Calculated properties

Within r2SCAN meta-GGA, Na<sub>2</sub>Mn(NH<sub>2</sub>)<sub>4</sub> (P2<sub>1</sub>/c) is found to have a bulk modulus B of 20 GPa. Within r2SCAN meta-GGA, Ta<sub>5</sub>Rh<sub>4</sub>Pd (P4/mmm) is found to have a bulk modulus B of 248 GPa. YSc<sub>3</sub>S<sub>4</sub> (Cmmm) was studied in r2SCAN meta-GGA, where its bulk modulus B equals 104 GPa. Zn<sub>2</sub>TeSe (P-4m2) was studied in r²SCAN+rVV10, where its bulk modulus B equals 59 GPa.